First-principles data

compound & space group & method & average distance from Si to its 2 nearest neighbors [Å] & average distance from Ge to its 2 nearest neighbors [Å] \\
\hline
B2Si3GeP2 & C2 & HSE06 & 2.014 & 2.075 \\